Simulation summary

Task: estimate the HSE06 result for WMo5C6 (P-6m2).
Answer: volume 10.2 Å^3/atom

Task: estimate the r2SCAN result for PtZrF6 (R-3) (remark: doubtful: the cell's symmetry or starting geometry may have kept it from a lower structure).
Answer: volume 18.5 Å^3/atom

Task: estimate the GAM result for Ga2AsSb (P3m1) (at 6 GPa).
Answer: volume 25.4 Å^3/atom

Task: estimate the PET-OMat-S (machine-learned potential) result for Pd2AgSn2 (P3m1).
Answer: volume 20.1 Å^3/atom